cubic La4Si3 (space group I-43d); HSE06 hybrid DFT; density of states within about 0.4 eV of the Fermi energy: 0.322 states/eV per atom
YMn2PN (space group Cmcm); HSE06 hybrid DFT; density of states within about 0.4 eV of the Fermi energy: 0.334 states/eV per atom; spin polarisation in the vicinity of the Fermi level: 5.23 %; highest spin magnetic moment among all atomic sites: 2.536 Bohr magnetons
InPd2SnBi (space group C2/m); r2SCAN meta-GGA; density of states within about 0.4 eV of the Fermi energy: 0.393 states/eV per atom; polycrystalline shear modulus in the Voigt-Reuss-Hill approximation: 25.31 GPa; Hill-averaged Young's modulus: 69.15 GPa; polycrystalline Poisson's ratio ν (Hill average): 0.366; isotropic aggregate V_P: 3.528 km s⁻¹; shear sound speed (polycrystalline): 1.621 km s⁻¹
cubic MoNb3 (space group Fm-3m); AM05; density of states within about 0.4 eV of the Fermi energy: 1.115 states/eV per atom
hexagonal NiTiSi (space group P-62m); DFT-LDA; density of states within about 0.4 eV of the Fermi energy: 0.685 states/eV per atom
Ag (space group Fm-3m), Nb substituting for Ag, 1 in 27; HSE06 hybrid DFT (remark: doubtful); density of states within about 0.4 eV of the Fermi energy: 0.373 states/eV per atom
cubic Cr4TaTi (space group F-43m), neutral Ti antisite on the Cr site, 24-site supercell; DFT (PBEsol); density of states within about 0.4 eV of the Fermi energy: 0.654 states/eV per atom
B2 CuPd (space group Pm-3m), Mg incorporated on the Pd sublattice, dopant: Mg, 25%; mBEEF; density of states within about 0.4 eV of the Fermi energy: 0.311 states/eV per atom
C15 Co2Ti (space group Fd-3m), Mn incorporated on the Co sublattice, sublattice concentration 1/16; HSE06 hybrid DFT (remark: doubtful: the average over energy may be far from the value at the Fermi level itself, and can even change the other way); density of states within about 0.4 eV of the Fermi energy: 0.781 states/eV per atom
Ca2Zn4AlGe3 (space group P-4m2), neutral Ge-on-Al antisite, 40-atom cell; DFT (PBEsol); density of states within about 0.4 eV of the Fermi energy: 0.192 states/eV per atom
tetragonal MoWTa14 (space group P4/mmm); HSEsol; density of states within about 0.4 eV of the Fermi energy: 0.996 states/eV per atom
Cu4TeSe5 (space group Pmmn), Sb substituting for Se (next to 4 Cu), 1 in 20; WC; density of states within about 0.4 eV of the Fermi energy: 0.561 states/eV per atom
cubic TaHf7 (space group Im-3m); r2SCAN meta-GGA; density of states within about 0.4 eV of the Fermi energy: 1.737 states/eV per atom
tetragonal Pd12TiLa3 (space group P4/mmm), neutral Pd vacancy (site 3 of 5), 32-site supercell; r²SCAN+SOC; density of states within about 0.4 eV of the Fermi energy: 0.275 states/eV per atom
RuRh3Al8 (space group Immm); DFT (PBEsol) (remark: doubtful: it relaxed to a cell whose proportions differ from the given one's by over 8%); density of states within about 0.4 eV of the Fermi energy: 0.377 states/eV per atom; mixing enthalpy with respect to I4/mmm RuAl2 and I4/mmm RhAl2: 14.57 meV per atom
rutile vanadium(IV) oxide (space group P42/mnm); PBEsol+SOC; density of states within about 0.4 eV of the Fermi energy: 0.564 states/eV per atom; highest spin magnetic moment among all atomic sites: 1.030 Bohr magnetons; highest atom-resolved orbital moment m_L in absolute value: 0.022 Bohr magnetons
A15 AuTa3, Pt incorporated on the Ta sublattice, sublattice concentration 1/24; r²SCAN+rVV10; density of states within about 0.4 eV of the Fermi energy: 0.924 states/eV per atom
WMo8Pt3 (space group P2/m), neutral Pt vacancy (next to 12 Mo), 24-atom cell; HSE06 hybrid DFT; density of states within about 0.4 eV of the Fermi energy: 0.714 states/eV per atom
niobium gallium carbide MAX phase, As incorporated on the Ga sublattice, sublattice concentration 1/8; AM05; density of states within about 0.4 eV of the Fermi energy: 0.434 states/eV per atom
tetragonal IrCrTi2 (space group P4/mmm), Mn incorporated on the Cr sublattice, dopant: Mn, 12.5%; DFT (PBEsol); density of states within about 0.4 eV of the Fermi energy: 0.766 states/eV per atom; highest spin magnetic moment among all atomic sites: 0.398 Bohr magnetons
tetragonal tin ditelluride (SnTe2) (space group I4/mmm), Sb incorporated on the Sn sublattice, sublattice concentration 1/10; DFT-LDA; density of states within about 0.4 eV of the Fermi energy: 0.544 states/eV per atom
Zr3C2O (space group C2/m); AM05; density of states within about 0.4 eV of the Fermi energy: 0.273 states/eV per atom
tetragonal AlIn2Mg9 (space group P4/mmm), Cd incorporated on the Mg sublattice (site 1 of 4), sublattice concentration 1/36; DFT-LDA; density of states within about 0.4 eV of the Fermi energy: 0.386 states/eV per atom
orthorhombic Au5AgTi4 (space group Cmmm); N12; density of states within about 0.4 eV of the Fermi energy: 1.094 states/eV per atom